Q: What does r2SCAN+rVV10 give for rock-salt manganese(II) oxide?
A: The net spin moment is 0.00 μB/atom.

Q: What does r2SCAN+rVV10 give for LiMg2InO4 [Cmmm]?
A: The net spin moment is 0.00 μB/atom.